InGa2AlSe4 (P3m1), -1% biaxial strain in the (0001) plane by PET-MAD-S 1.6+D3(BJ) (machine-learned potential) => volume 25.2 Å³ per atom
L12 LuAl3 (Pm-3m) by MACE-MPA-0 (machine-learned potential) => volume 18.5 Å³ per atom
CoPtNi₆Si₈ (Pm), P = 5 GPa by PBEsol => volume 11.9 Å³ per atom
Al₂AgCuCl₈ (P-4) by SevenNet-l3i5 (machine-learned potential) => volume 28.6 Å³ per atom